DFT results

cubic InP [#216], carbon–vacancy defect pair (C_P–V_P), charge state 0, C1 symmetry; RPBE at r2SCAN's lattice; mean distance from C to 3 In neighbours (for the defect's C, 64-site cell, one k-point): 2.218 Å